compound & theory & remark & result \\
\hline
F-transfer step from adsorbed RuOF4 to the Ru(0001) surface, RuOF4* → RuOF3* + F* & rev-vdW-DF2 & this method missed its lab check & activation barrier relative to the adsorbed reactant 0.25 eV; saddle-point energy with respect to the gaseous reactant -4.36 eV \\
the reaction CCHC(C)O* → CCC(C)O* + H* on Mo(321) & optB88-vdW//rev-vdW-DF2 & the same calculation in rev-vdW-DF2 missed its lab check & activation barrier relative to the adsorbed reactant 0.93 eV \\